Calculated properties

- ordered Sn0.25Si0.75 in Pmmn, [010] axis strained uniaxially by -4.5%: r²SCAN strain energy 21.63 meV/atom, uniaxial stress (tension positive) -6.697 GPa
- TiPdAu in I4mm: vdW-DF-cx mean atomic volume 15.7 Å³ per atom